Simulation summary

N-vacancy defect near the interface of pseudomorphically strained Al₀.₅Ga₀.₅N on GaN(0001), 6.1 Å into the Al0.5Ga0.5N from interface 1, the Ga face, (0001), of GaN against Al0.5Ga0.5N, at a site bonded to 2 Al + 2 Ga / HSE (remark: one site in one model; shallow levels aren't counted) / equilibrium trap charge state with the Fermi level at Ev of GaN: 3 e / charge state with the lowest formation energy for EF at the CBM of GaN: 1 e
an O vacancy near the interface of SiO2 on GaN(1-100), 0.7 Å into the amorphous SiO2 from interface 1 / HISS (remark: one site in one model; shallow levels aren't counted) / equilibrium trap charge state with the Fermi level at Ev of GaN: 2 e / charge state with the lowest formation energy for EF at the CBM of GaN: 0.00 e